According to PBEsol, three-coordinate F in the HfO2 layer of a HfO2 (2 nm)/SiO2 (1.6 nm) gate stack with an interface dipole of −0.2 V has an EOT of 2.05 nm.